When a dilute Mn solute in TaW3 (#225) is calculated with r2SCAN (remark: it replaces W), the heat of solution at saturation is 0.75 eV and the change of volume is -4.2 Å³ per solute atom.
When a dilute Ag solute in trinickel nitride (#182) is calculated with r2SCAN (remark: it replaces Ni), the heat of solution at saturation is 1.51 eV and the change of volume is 7.5 Å³ per solute atom.
We ran r2SCAN on a dilute Ga solute in D88 pentavanadium trisilicide (remark: it replaces Si) and found that its heat of solution at saturation is 0.38 eV and its change of volume is 2.6 Å³ per solute atom.
When a dilute Mn solute in Ca2Zn15Ga2 (#166) is calculated with r2SCAN (remark: it replaces Zn), the heat of solution at saturation is 0.08 eV, the change of volume is 1.4 Å³ per solute atom and the solute moment is 3.6 μB.
We ran r2SCAN on a dilute Ni solute in Zr2TaRu5Si2 (#127) (remark: it replaces Ru) and found that its heat of solution at saturation is 0.13 eV, its change of volume is -3.2 Å³ per solute atom and its solute moment is 0.4 μB.
We ran r2SCAN on a dilute Sn solute in Mn5SiB2 (I4/mcm) (remark: it replaces Si) and found that its heat of solution at saturation is 1.97 eV, its change of volume is 12.7 Å³ per solute atom and its solute moment is -0.1 μB.
We ran r²SCAN+rVV10 on a dilute Zr solute in hexagonal Sb2Te (#164) (remark: it replaces Sb) and found that its heat of solution at saturation is 0.99 eV and its change of volume is -1.8 Å³ per solute atom.
When a dilute Zr solute in fluorite-type cobalt disilicide (#225) is calculated with r2SCAN (remark: it replaces Si), the heat of solution at saturation is 2.42 eV and the change of volume is 12.6 Å³ per solute atom.
When a dilute Ru solute in YPd2Ge2 (#139) is calculated with r2SCAN (remark: it replaces Pd), the heat of solution at saturation is 0.17 eV and the change of volume is -2.0 Å³ per solute atom.
We ran r2SCAN on a dilute Au solute in Mg5Pd2 (#194) (remark: it replaces Pd) and found that its heat of solution at saturation is 0.01 eV and its change of volume is 4.2 Å³ per solute atom.
When a dilute V solute in orthorhombic PdSe2 (Pbca) is calculated with r²SCAN+rVV10 (remark: it replaces Pd), the heat of solution at saturation is 1.01 eV, the change of volume is -1.6 Å³ per solute atom and the solute moment is 2.2 μB.
When a dilute F substitutional on C in Ti2AlC MAX phase (#194) is calculated with r2SCAN, the heat of solution at saturation is 1.50 eV and the change of volume is -2.8 Å³ per solute atom.
When a dilute Mg solute in Ti3VN4 (Pm-3m) is calculated with r2SCAN (remark: it replaces V), the heat of solution at saturation is -0.09 eV and the change of volume is 0.5 Å³ per solute atom.
When a dilute P solute in Y3Pd2Si3 (#63) is calculated with r2SCAN (remark: it replaces Si), the heat of solution at saturation is 0.81 eV and the change of volume is -2.7 Å³ per solute atom.
We ran r2SCAN on a dilute V solute in NbGe2 (P6222) (remark: it replaces Nb) and found that its heat of solution at saturation is 0.43 eV, its change of volume is -3.9 Å³ per solute atom and its solute moment is 0.9 μB.
We ran r2SCAN on a dilute Rh solute in D03-ordered Fe3Co (remark: it replaces Fe) and found that its heat of solution at saturation is 0.06 eV, its change of volume is 4.6 Å³ per solute atom and its solute moment is 0.9 μB.